Simulation summary

Task: estimate the CCSD(T)//PBE0-D3(BJ) result for the gas-phase reaction GaCl(OH)2 → GaCl(OH) + OH (remark: not checked against measurements).
Answer: reaction enthalpy for bond cleavage at 298 K 427.9 kJ/mol

Q: What does r2SCAN-D4//PBE0-D3(BJ) give for the gas-phase reaction VCl3(SMe) → VCl3 + SMe (remark: not checked against measurements)?
A: The reaction enthalpy for bond cleavage at 298 K is 252.6 kJ/mol.

Task: estimate the PBE0-D3(BJ) result for the gas-phase reaction Zr(tBu)4 → Zr(tBu)3 + tBu (remark: not checked against measurements).
Answer: reaction enthalpy for bond cleavage at 298 K 241.3 kJ/mol and entropy of reaction, ΔS_rxn (T = 298 K, P = 1 bar) 232 J/(mol K)

Task: estimate the CCSD(T)//PBE0-D3(BJ) result for the gas-phase reaction AlH3(NMe3) → AlH3 + NMe3.
Answer: reaction enthalpy for bond cleavage at 298 K 138.4 kJ/mol

Q: What does r2SCAN-D4//PBE0-D3(BJ) give for the gas-phase reaction Si(NMe2)3(NEtMe) → Si(NMe2)3 + NEtMe (remark: not checked against measurements)?
A: The reaction enthalpy for bond cleavage at 298 K is 372.3 kJ/mol.

Task: estimate the PBE0-D3(BJ) result for the gas-phase reaction NbF4(NHMe) → NbF4 + NHMe (remark: not checked against measurements).
Answer: reaction enthalpy for bond cleavage at 298 K 313.1 kJ/mol and entropy of reaction, ΔS_rxn (T = 298 K, P = 1 bar) 179 J/(mol K)

Q: What does ωB97M-V//PBE0-D3(BJ) give for the gas-phase reaction TaMeCl4 → TaMeCl3 + Cl?
A: The reaction enthalpy for bond cleavage at 298 K is 365.1 kJ/mol, the Gibbs energy change on reaction at 298 K and 1 bar is 321 kJ/mol, the Gibbs energy change on reaction at 500 K and 1 bar is 290 kJ/mol and the Gibbs energy change on reaction at 700 K and 1 bar is 260 kJ/mol.

Task: estimate the r2SCAN-D4//PBE0-D3(BJ) result for the gas-phase reaction Ga(NH2)2(NMe2) → Ga(NH2)2 + NMe2 (remark: not checked against measurements).
Answer: reaction enthalpy for bond cleavage at 298 K 285.8 kJ/mol

Q: What does PBE0-D3(BJ) give for the gas-phase reaction SiF3 → SiF2 + F?
A: The reaction enthalpy for bond cleavage at 298 K is 438.4 kJ/mol and the entropy of reaction, ΔS_rxn (T = 298 K, P = 1 bar) is 133 J/(mol K).

Q: What does ωB97M(2)//PBE0-D3(BJ) give for the gas-phase reaction TiCp(NMe2)3 → Ti(NMe2)3 + Cp (remark: not checked against measurements)?
A: The reaction enthalpy for bond cleavage at 298 K is 364.3 kJ/mol.

Q: What does CCSD(T)//PBE0-D3(BJ) give for the gas-phase reaction AlHCl2 → AlHCl + Cl (remark: not checked against measurements)?
A: The reaction enthalpy for bond cleavage at 298 K is 490.0 kJ/mol.

Q: What does ωB97M(2)//PBE0-D3(BJ) give for the gas-phase reaction Zr(MeCp)H3 → Zr(MeCp)H2 + H (remark: not checked against measurements)?
A: The reaction enthalpy for bond cleavage at 298 K is 308.0 kJ/mol.

Q: What does ωB97M(2)//PBE0-D3(BJ) give for the gas-phase reaction Sr(iPr-amd)2 → Sr(iPr-amd) + iPr-amd (iPr-amd: N,N'-diisopropylacetamidinato) (remark: not checked against measurements)?
A: The reaction enthalpy for bond cleavage at 298 K is 399.3 kJ/mol.

Task: estimate the ωB97M(2)//PBE0-D3(BJ) result for the gas-phase reaction OsO4 → OsO3 + O (remark: not checked against measurements).
Answer: reaction enthalpy for bond cleavage at 298 K 437.1 kJ/mol

Q: What does ωB97M(2)//PBE0-D3(BJ) give for the gas-phase reaction Ti(NH2)3(NMe2) → Ti(NH2)3 + NMe2 (remark: not checked against measurements)?
A: The reaction enthalpy for bond cleavage at 298 K is 320.9 kJ/mol.

Task: estimate the ωB97M(2)//PBE0-D3(BJ) result for the gas-phase reaction BH2(OEt) → BH(OEt) + H (remark: not checked against measurements).
Answer: reaction enthalpy for bond cleavage at 298 K 436.3 kJ/mol

Task: estimate the r2SCAN-D4//PBE0-D3(BJ) result for the gas-phase reaction VBr2 → VBr + Br.
Answer: reaction enthalpy for bond cleavage at 298 K 395.9 kJ/mol

Task: estimate the r2SCAN-D4//PBE0-D3(BJ) result for the gas-phase reaction Sn(SiCl3)Cl3 → SnCl3 + SiCl3.
Answer: reaction enthalpy for bond cleavage at 298 K 225.7 kJ/mol

Task: estimate the ωB97M(2)//PBE0-D3(BJ) result for the gas-phase reaction HfF4(SMe2) → HfF4 + Me2S (remark: not checked against measurements).
Answer: reaction enthalpy for bond cleavage at 298 K 76.1 kJ/mol

Task: estimate the r2SCAN-D4//PBE0-D3(BJ) result for the gas-phase reaction SnF4(OMe2) → SnF4 + Me2O (remark: not checked against measurements).
Answer: reaction enthalpy for bond cleavage at 298 K 89.5 kJ/mol

Q: What does ωB97M-V//PBE0-D3(BJ) give for the gas-phase reaction SiF3(NEt2) → SiF2(NEt2) + F?
A: The reaction enthalpy for bond cleavage at 298 K is 680.4 kJ/mol, the Gibbs energy change on reaction at 298 K and 1 bar is 637 kJ/mol, the Gibbs energy change on reaction at 500 K and 1 bar is 607 kJ/mol and the Gibbs energy change on reaction at 700 K and 1 bar is 577 kJ/mol.

Q: What does r2SCAN-D4//PBE0-D3(BJ) give for the gas-phase reaction MnCl3 → MnCl2 + Cl?
A: The reaction enthalpy for bond cleavage at 298 K is 219.5 kJ/mol.

Q: What does ωB97M(2)//PBE0-D3(BJ) give for the gas-phase reaction SiCl2(PH3) → SiCl2 + PH3 (remark: not checked against measurements)?
A: The reaction enthalpy for bond cleavage at 298 K is 28.7 kJ/mol.

Q: What does PBE0-D3(BJ) give for the gas-phase reaction MoCl4(NH2) → MoCl4 + NH2 (remark: not checked against measurements)?
A: The reaction enthalpy for bond cleavage at 298 K is 210.3 kJ/mol and the entropy of reaction, ΔS_rxn (T = 298 K, P = 1 bar) is 163 J/(mol K).

Q: What does PBE0-D3(BJ) give for the gas-phase reaction SbFCl2 → SbCl2 + F?
A: The reaction enthalpy for bond cleavage at 298 K is 438.9 kJ/mol and the entropy of reaction, ΔS_rxn (T = 298 K, P = 1 bar) is 133 J/(mol K).

Task: estimate the r2SCAN-D4//PBE0-D3(BJ) result for the gas-phase reaction Mg(acac)2(OMe2) → Mg(acac)2 + Me2O (acac: acetylacetonato) (remark: not checked against measurements).
Answer: reaction enthalpy for bond cleavage at 298 K 44.3 kJ/mol

Task: estimate the PBE0-D3(BJ) result for the gas-phase reaction Ni(CO)3(CNMe) → Ni(CO)3 + CNMe (CNMe: methyl isocyanide) (remark: this method missed its lab check).
Answer: reaction enthalpy for bond cleavage at 298 K 123.1 kJ/mol and entropy of reaction, ΔS_rxn (T = 298 K, P = 1 bar) 135 J/(mol K)

Task: estimate the PBE0-D3(BJ) result for the gas-phase reaction Nb(NtBu)F3 → Nb(NtBu)F2 + F (remark: not checked against measurements).
Answer: reaction enthalpy for bond cleavage at 298 K 589.1 kJ/mol and entropy of reaction, ΔS_rxn (T = 298 K, P = 1 bar) 156 J/(mol K)

Task: estimate the r2SCAN-D4//PBE0-D3(BJ) result for the gas-phase reaction GaCl3(C2H4) → GaCl3 + C2H4 (remark: this method missed its lab check).
Answer: reaction enthalpy for bond cleavage at 298 K 46.1 kJ/mol

Q: What does CCSD(T)//PBE0-D3(BJ) give for the gas-phase reaction Sc(SH)3 → Sc(SH)2 + SH (remark: not checked against measurements)?
A: The reaction enthalpy for bond cleavage at 298 K is 386.3 kJ/mol.

Q: What does PBE0-D3(BJ) give for the gas-phase reaction SiBr(OMe)3 → Si(OMe)3 + Br?
A: The reaction enthalpy for bond cleavage at 298 K is 420.6 kJ/mol and the entropy of reaction, ΔS_rxn (T = 298 K, P = 1 bar) is 148 J/(mol K).

Task: estimate the r2SCAN-D4//PBE0-D3(BJ) result for the gas-phase reaction TiCl3(OiPr) → TiCl2(OiPr) + Cl.
Answer: reaction enthalpy for bond cleavage at 298 K 419.7 kJ/mol